Computed values

RhGe4 (P3_121), Pb_Ge (site 1 of 3), 1 of 24 replaced | GGA-PBEsol | substitution energy 0.88 eV
Cs2PoI6 (Fm-3m), Hf_Po, 1 of 4 replaced | PET-MAD-S 1.6 (machine-learned potential) | substitution energy -3.99 eV
Zr5Pb3 (P6_3/mcm), Sn_Pb, 1 of 12 replaced | DFT-LDA (remark: doubtful: it includes the strain energy of another functional's geometry) | substitution energy -0.78 eV
In3Se4 (R-3m), Pt_In (6-fold site), 1 of 12 replaced | rVV10 | substitution energy 0.44 eV
Ga3Al4As7 (I-4m2), Hg_Ga (site 1 of 2), 1 of 6 replaced | GGA-PBEsol | substitution energy 1.48 eV
InGa2AlP4 (I-4), Sn_Al, 1 of 5 replaced | PBEsol+D3(BJ) (remark: doubtful: it includes the strain energy of another functional's geometry) | substitution energy 1.97 eV
In4Al3P2As5 (P1), Sn_As (site 2 of 5), 1 of 10 replaced | r²SCAN+D3(BJ)-ATM (remark: doubtful) | substitution energy 1.91 eV
CoI2O6 (P2_1), N_O (site 1 of 6), 1 of 24 replaced | r²SCAN | substitution energy 3.89 eV
HfCo2 (Fd-3m), Fe_Co, 1 of 16 replaced | GGA-PBEsol | substitution energy 0.13 eV
silicon dioxide (SiO2) (Cmc2_1), F_O (site 2 of 5), 1 of 16 replaced | r²SCAN | substitution energy 4.03 eV
Pd2ZnIn (P4/mmm), Si_In, 1 of 8 replaced | BEEF-vdW (remark: doubtful: it includes the strain energy of another functional's geometry) | substitution energy 0.43 eV
CaPt4Au8 (C2/m), Ag_Au (next to 6 Au and 4 Pt), 1 of 16 replaced | vdW-DF3-opt1 (remark: doubtful: it includes the strain energy of another functional's geometry) | substitution energy 0.04 eV